## Ba$_{2}$CaRuSe$_{6}$ (I4/m)
DFT-LDA results
net moment: 0.0 μB per atom

## MnAgGa2Te4 (I-42m)
DFT-LDA results
remark: doubtful: it includes the strain energy of another functional's geometry
energy of formation: 0.0 eV per atom

## Ti$_{5}$Nb (P6/mmm)
GGA-PBEsol results
density of states within about 0.2 eV of the Fermi level: 1.182 states/eV per atom

## Ca$_{2}$ZnGe$_{2}$O$_{7}$ (P$\bar{4}$2$_{1}$m)
MS2 results
remark: doubtful: it includes the strain energy of another functional's geometry
energy of formation: -2.2 eV per atom

## Ag$_{3}$Rh$_{3}$Ir$_{6}$Al$_{4}$ (Cm)
vdW-DF2 results
density of states within about 0.4 eV of the Fermi level: 0.850 states/eV per atom

## Na$_{2}$GeMoN$_{4}$ (I$\bar{4}$)
GGA-PBEsol results
calculated smallest direct gap: 1.954 eV

## Ba$_{4}$Hf$_{3}$O$_{10}$ (I4/mmm)
GGA-PBEsol results
elastic constant C33: 262.0 GPa
elastic constant C44: 61.20 GPa
Poisson's ratio (Hill average): 0.266
longitudinal speed of sound in a polycrystal: 5.627 km/s
transverse speed of sound in a polycrystal: 3.178 km/s
elastic Debye temperature: 425.8 K

## TiNb$_{2}$Ge$_{2}$ (P4/mbm)
r2SCAN meta-GGA results
volume: 16 Å³ per atom

## PtAgRu6 (P2/m), on the lattice of CoAgRu6
WC results
density of states within about 0.2 eV of the Fermi level: 0.883 states/eV per atom

## stannite CCdTS, +1% strain applied along the [100] axis
vdW-DF-cx results
volume: 21 Å³ per atom

## YN$_{2}$ (Fm$\bar{3}$m)
DFT-LDA results
volume: 13 Å³ per atom

## C5H10F6N2O4Se2 (P21/c)
HSE06+D3(BJ) results
remark: doubtful: it includes the strain energy of another functional's geometry
energy of formation: -0.6 eV per atom

## CdAl4Sb4Se (R3m), -1.2% uniaxial strain along [11-20]
DFT-LDA results
mean electron mass: 0.09 electron masses

## InAl$_{3}$P$_{4}$ (I4/mmm)
GFN1-xTB (tight binding) results
bulk modulus: 91 GPa

## CoFeBi2O8 (Cmmm), at 1.5 GPa
r2SCAN meta-GGA results
calculated band gap: 0.0 eV

## MgPd$_{3}$ (Pmmn), pressurized to 6 GPa
r2SCAN meta-GGA results
lattice constant a: 4.485 Å
lattice constant b: 5.560 Å
lattice constant c: 4.723 Å
density: 9.689 g/cm³
mean distance to the nearest neighbour: 2.728 Å
shortest distance from Pd to its first shell of neighbours: 2.725 Å

## Ta$_{8}$Sn (I4/mmm)
HSE06 hybrid DFT results
volume: 18 Å³ per atom

## ScRu2As2 (I4/mmm), on the lattice of ScRu2P2
DFT-LDA results
calculated band gap: 0.0 eV

## rhombohedral Ba$_{2}$BiTaO$_{6}$
HSE06+BSE results
reflectance at 589 nm: 17.73 %
refractive index at 589 nm: 2.455

## NbVBr$_{6}$ (P$\bar{3}$1m)
DFT-LDA results
volume: 26 Å³ per atom

## BaAuSn (P$\bar{6}$m2)
HSE06 hybrid DFT results
remark: doubtful: it includes the strain energy of another functional's geometry
energy of formation: -0.7 eV per atom

## TiCo$_{2}$Ge (P4/mmm)
SOGGA results
remark: doubtful: it includes the strain energy of another functional's geometry
energy relative to the Fm-3m order: 173.9 meV/atom

## NaAg$_{2}$VS$_{3}$Se (Cm)
r2SCAN meta-GGA results
remark: without LO-TO splitting
top optical phonon: 436 cm⁻¹

## yttrium titanium tantalate (P$\bar{3}$1c)
r2SCAN meta-GGA results
lattice constant a: 5.175 Å
lattice constant c: 9.676 Å
density: 6.124 g/cm³
mean distance to the nearest neighbour: 2.004 Å